{"compound": "rocksalt InSb", "space_group": "Fm-3m, no. 225", "system": "+1.5% (001) biaxial strain, out-of-plane dimension fixed", "method": "DFT (r2SCAN)", "lowest optical phonon frequency at Γ (imaginary shown as negative) [cm-1]": 83.66}
{"compound": "LiRh", "space_group": "P-6m2, no. 187", "system": "under biaxial strain of -2% in the (0001) plane", "method": "DFT-PBEsol", "atomic volume [A^3/atom]": 13}
{"compound": "S3SeTiV", "space_group": "P3m1, no. 156", "method": "r2SCAN+rVV10", "remark": "doubtful: it includes the strain energy of another functional's geometry", "heat of formation [eV per atom]": -1.2}
{"compound": "BaFeO3", "space_group": "Pm-3m, no. 221", "system": "sheared by +0.75% between the [001] and [110] axes", "method": "WC", "density of states N(E) averaged over approximately EF ± 0.2 eV [states/eV per atom]": 0.215, "spin polarisation of the electronic states near the Fermi level [%]": -14.83, "max. atomic spin moment ms [Bohr magnetons]": 2.918, "E_strained − E_unstrained [meV/atom]": 0.263, "τ [GPa]": 0.938}